Computed values

[DD-RSH-CAM] rhombohedral YOF in R-3m, Zn at an interstitial site (Zn_i) (remark: a lower state may be missing; the host's gap may be too wide; this method missed its lab check): transition level above valence band (+2/0) = 6.06 eV, transition level below conduction band (+2/0) = 2.47 eV
[G0W0@r²SCAN + r²SCAN relaxation energies] zircon (ZrSiO4), W at an interstitial site (W_i) (remark: a lower state may be missing; spin-orbit coupling matters here, and is left out; less sure for a partly filled d or f shell; the host's gap may be too narrow; not converged with the cell's size; not checked against measurements): transition level above valence band (+1/0) = 5.38 eV
[G0W0@r²SCAN + r²SCAN relaxation energies] cubic BAs, Al at an interstitial site (Al_i) (remark: a lower state may be missing; not converged with the cell's size; not checked against measurements): transition level above valence band (+2/+1) = 1.20 eV
[DD-r²SCAN] rhombohedral AlLaO3 in R-3c, Mg at the Al position (MgAl), lowest-energy structure taken separately for each charge (remark: not checked against measurements): transition level above valence band (+1/0) = 0.62 eV
[rev-vdW-DF2] W on Se's site in free-standing monolayer WSe2 (2H) under 2% biaxial tension (remark: such values missed their lab check): transition level above valence band (0/-1) = 1.21 eV, transition level below conduction band (0/-1) = 0.16 eV, transition level relative to the vacuum level (0/-1) = -4.20 eV
[r²SCAN+rVV10 with HSE06 band edges] 2H-MoS2 in P6_3/mmc, Na at the Mo position (NaMo): transition level above valence band (0/-1) = 0.24 eV, transition level below conduction band (0/-1) = 1.23 eV
[HSE06] Al7BN8 in Cm, C at the B position (CB), ordered phase of the alloy (remark: the host's gap may be too narrow; this method missed its lab check): transition level above valence band (+1/0) = 3.13 eV, transition level below conduction band (+1/0) = 1.93 eV, transition level above valence band (0/-1) = 3.93 eV, transition level below conduction band (0/-1) = 1.13 eV
[HSE06] diamond cubic Si in Fd-3m, Mn on Si's site, net spin 2 μB at charge +1 and 3 μB at charge 0 (remark: may be a broken-symmetry spin state): transition level above valence band (+1/0) = 0.27 eV, transition level below conduction band (+1/0) = 0.87 eV [measured: Si (Fd-3m): defect level above the valence band = 0.34 eV (for Mn, donor 0/+, substitutional), defect level below the conduction band = 0.43 eV (for Mn, donor)]
[G0W0@r²SCAN + r²SCAN relaxation energies] ZrHfO4 in Cmmm, Sb at the Zr position (SbZr) (remark: the host's gap may be too narrow; not converged with the cell's size; not checked against measurements): transition level above valence band (+1/-1) = 3.61 eV
[r²SCAN+rVV10 + SOC] niobium atom replacing zirconium in a free-standing 1T-ZrS2 monolayer (remark: such values missed their lab check): transition level above valence band (-1/-2) = 1.86 eV, transition level below conduction band (-1/-2) = -0.36 eV, transition level relative to the vacuum level (-1/-2) = -4.90 eV
[HSE06] 3C-SiC, defect pair of a vacant C site and B at the C position (VC–BC), lowest-energy structure taken separately for each charge (remark: not checked against measurements): transition level above valence band (+1/0) = 2.01 eV, pressure coefficient of the transition level's height above the valence band (+1/0) = -5 meV/GPa, pressure coefficient of the transition level's depth below the conduction band (+1/0) = 3 meV/GPa
[r²SCAN+rVV10 + SOC] Rh_W in free-standing monolayer 2H-WS2 (remark: such values missed their lab check): transition level above valence band (+2/+1) = -0.83 eV, transition level below conduction band (+2/+1) = 2.54 eV, transition level relative to the vacuum level (+2/+1) = -6.55 eV, transition level above valence band (+1/0) = 0.20 eV, transition level below conduction band (+1/0) = 1.51 eV, transition level relative to the vacuum level (+1/0) = -5.52 eV
[r²SCAN+rVV10 with HSE06 band edges] hexagonal BN, Nb at the B position (NbB) (remark: less sure for a partly filled d or f shell; the host's gap may be too narrow): transition level above valence band (+1/0) = 2.80 eV, transition level below conduction band (+1/0) = 2.71 eV, transition level above valence band (0/-1) = 4.48 eV, transition level below conduction band (0/-1) = 1.03 eV, transition level above valence band (-1/-2) = 5.18 eV, transition level below conduction band (-1/-2) = 0.33 eV
[r²SCAN] wurtzite AlN in P6_3mc, defect pair of a vacant Al site and B at the Al position (VAl–BAl), lowest-energy structure taken separately for each charge (remark: not checked against measurements): transition level above valence band (-1/-2) = 1.97 eV, pressure coefficient of the transition level's height above the valence band (-1/-2) = 10 meV/GPa, pressure coefficient of the transition level's depth below the conduction band (-1/-2) = 32 meV/GPa
[r²SCAN] an extra Al atom in amorphous Al2SiO5, mean over cells' lowest sites (remark: not checked against measurements; a learned potential made the glass): transition level above valence band (+1/0) = 3.87 eV
[HSE06] ZrO2 in Pca21, Ru on Zr's site (remark: less sure for a partly filled d or f shell; a charge may not be stable; the carriers may be the host's own; the host's gap may be too narrow): transition level above valence band (+3/+2) = 0.15 eV, transition level below conduction band (+3/+2) = 5.38 eV